Computed values

Ge6SiSn5 (space group P3m1), (11-20)-plane biaxial strain: -2%
functional: LDA
remark: doubtful
elastic strain energy: 8.556 meV/atom

HfO6SnSr2 (space group I4/m), (001)-plane biaxial strain: -0.5%
functional: PBEsol
elastic strain energy: 0.732 meV/atom
half-trace of the in-plane stress tensor (compression negative): -1.508 GPa

MnP-type nickel monosilicide (space group Pnma), (001)-plane biaxial strain: +1.6%
functional: PET-OMat-S (machine-learned potential)
remark: doubtful: it relaxed to a cell whose proportions differ from the given one's by over 8%
elastic strain energy: 4.417 meV/atom
half-trace of the in-plane stress tensor (compression negative): 3.576 GPa

spinel LiO4Ti2, +4.5% equibiaxial strain in (001), other strain components zero
functional: PET-MAD-S 1.6 (machine-learned potential)
elastic strain energy: 37.25 meV/atom
half-trace of the in-plane stress tensor (compression negative): 11.72 GPa

Al3PAs2 (space group P3m1), -1.2% biaxial strain in the (0001) plane
functional: r2SCAN
elastic strain energy: 3.775 meV/atom
half-trace of the in-plane stress tensor (compression negative): -2.273 GPa

NiPdSi2 (space group Pmn21), -3.6% equibiaxial strain in (010), other strain components zero
functional: PBEsol
remark: doubtful
elastic strain energy: 46.94 meV/atom

2H-aluminum phosphide, (11-20)-plane biaxial strain: -2.4%
functional: MACE-MPA-0+D3(BJ) (machine-learned potential)
elastic strain energy: 11.87 meV/atom
half-trace of the in-plane stress tensor (compression negative): -3.806 GPa

MoN3NbTi (space group Amm2), (001)-plane biaxial strain: -1.6%
functional: PET-OMat-S (machine-learned potential)
elastic strain energy: 12.36 meV/atom
half-trace of the in-plane stress tensor (compression negative): -12.16 GPa

orthorhombic calcium titanate, -1% uniaxial deformation along [001]
functional: rigid-ion Morse (force field)
elastic strain energy: 0.919 meV/atom
applied uniaxial stress (σ > 0 for tension): -2.600 GPa

ordered Hg0.5Zn0.5Te (space group P3m1), +1.5% uniaxial deformation along [0001]
functional: Stillinger-Weber (force field)
elastic strain energy: 1.099 meV/atom
applied uniaxial stress (σ > 0 for tension): 0.769 GPa

ordered Cs0.5Na0.5Cl (space group R-3m), (0001)-plane biaxial strain: +3%
functional: PET-OMAD-S (machine-learned potential)
elastic strain energy: 3.908 meV/atom
half-trace of the in-plane stress tensor (compression negative): 0.685 GPa

ordered Ge0.875Si0.125 (space group P3m1), (0001)-plane biaxial strain: +1%
functional: r2SCAN
elastic strain energy: 2.511 meV/atom
half-trace of the in-plane stress tensor (compression negative): 1.846 GPa

SnS2, sheet, +1.5% biaxial strain in its plane
functional: PET-MAD-S 1.6 (machine-learned potential)
elastic strain energy: 5.280 meV/atom
mean in-plane 2D stress (positive = tensile): 1.407 N/m

CuS3Ta (space group Pnma), (001)-plane biaxial strain: -1%
functional: SevenNet-0 (machine-learned potential)
elastic strain energy: 0.887 meV/atom
half-trace of the in-plane stress tensor (compression negative): -0.698 GPa

TaMo2ReS8 (space group Pmm2), -1% biaxial strain in the (010) plane
functional: r²SCAN+D3(BJ)
elastic strain energy: 3.377 meV/atom
half-trace of the in-plane stress tensor (compression negative): -2.945 GPa

CeO6Th2 (space group Immm), -0.8% uniaxial deformation along [001]
functional: PBEsol
elastic strain energy: 0.630 meV/atom
applied uniaxial stress (σ > 0 for tension): -1.770 GPa

C3Si2 (space group I-4m2), +2.4% uniaxial deformation along [001]
functional: GFN1-xTB (tight binding)
elastic strain energy: 5.683 meV/atom
applied uniaxial stress (σ > 0 for tension): 7.710 GPa

MoN2Zr (space group P3m1), [0001], [1-100] shear strain component = +2.25%
functional: PET-OMAD-S (machine-learned potential)
elastic strain energy: 2.920 meV/atom
shear component of the stress tensor: 3.769 GPa

ordered In0.75Ga0.25P (space group R3m), +1% uniaxial deformation along [0001]
functional: PET-OMat-S (machine-learned potential)
elastic strain energy: 0.905 meV/atom
applied uniaxial stress (σ > 0 for tension): 1.140 GPa

MoO9W2 (space group Cmmm), (010)-plane biaxial strain: +2%
functional: vdW-DF-cx
elastic strain energy: 17.31 meV/atom
half-trace of the in-plane stress tensor (compression negative): 8.778 GPa

Mg2PbS5Sn2 (space group I4/mmm), (001)-plane biaxial strain: -1%
functional: PET-OMat-S (machine-learned potential)
elastic strain energy: 1.947 meV/atom
half-trace of the in-plane stress tensor (compression negative): -1.387 GPa

cubic perovskite lead metagermanate, +1% uniaxial deformation along [001]
functional: PBEsol+D3
elastic strain energy: 0.738 meV/atom
applied uniaxial stress (σ > 0 for tension): 2.241 GPa

Ag2Cu7NiPt2 (space group Pmm2), (001)-plane biaxial strain: +1%
functional: EAM (force field)
elastic strain energy: 0.683 meV/atom
half-trace of the in-plane stress tensor (compression negative): 0.831 GPa

HfOs2 (space group P63/mmc), +1.5% uniaxial strain along [11-20]
functional: MACE-MPA-0 (machine-learned potential)
elastic strain energy: 2.767 meV/atom
applied uniaxial stress (σ > 0 for tension): 3.509 GPa

CMg3Te (space group Pm-3m), (001)-plane biaxial strain: +1.2%
functional: r2SCAN
elastic strain energy: 2.299 meV/atom
half-trace of the in-plane stress tensor (compression negative): 1.701 GPa

Na2HPO4 (disodium phosphate) (space group P21), -1% uniaxial deformation along [010]
functional: PBEsol
elastic strain energy: 0.304 meV/atom
applied uniaxial stress (σ > 0 for tension): -0.644 GPa

ordered Sn0.25Si0.75O2 (space group C2/m), -3% uniaxial deformation along [010], cell otherwise fixed
functional: PBEsol
remark: doubtful
elastic strain energy: 16.82 meV/atom

AsGa6Sb5 (space group Cm), [001], [010] shear strain component = +2.25%
functional: r2SCAN
elastic strain energy: 1.153 meV/atom
shear component of the stress tensor: 0.587 GPa

SiO2 (silica) (space group P6222), -0.5% uniaxial deformation along [0001]
functional: BKS (force field)
elastic strain energy: 0.109 meV/atom
applied uniaxial stress (σ > 0 for tension): -0.506 GPa

O6Sn2TiZr (space group Amm2), (001)-plane biaxial strain: -1.5%
functional: PBE
elastic strain energy: 5.147 meV/atom
half-trace of the in-plane stress tensor (compression negative): -3.730 GPa

IrPtNi2Si4 (space group Pm), +1% biaxial strain in the (100) plane
functional: MACE-MPA-0 (machine-learned potential)
elastic strain energy: 2.154 meV/atom
half-trace of the in-plane stress tensor (compression negative): 2.512 GPa

Cs2S2Zn (space group Ibam), +4.5% equibiaxial strain in (001), other strain components zero
functional: LDA
elastic strain energy: 17.55 meV/atom
half-trace of the in-plane stress tensor (compression negative): 1.887 GPa